formula, space group, functional, ΔHf [eV atom⁻¹]
PaRbI2Br8, P-1, r2SCAN+rVV10, -1.15
Ga4ZnAu3Sr2, P-4m2, r²SCAN, -0.59
Na2Sn(PO4)2, P-3, r²SCAN, -2.32
ordered Sr0.5Ca0.5Hf0.5Ti0.5O3, F-43m, r²SCAN, -3.47
Pt2CuSn, P4/mmm, r²SCAN, -0.34
Pd7InTe2, I4/mmm, r²SCAN, -0.38
Al3Mo2V4, C2/m, r²SCAN, -0.20
Y5CSe4, I4/m, r²SCAN, -1.78
Bi(NO3)(SeO3), C2/c, r2SCAN+rVV10, -0.86
Ni4Fe2Y3, C2/m, r²SCAN, -0.25
Zn5Au5La2, Pmmm, r²SCAN, -0.55
Sr4OF6, P42/nmc, r²SCAN, -3.98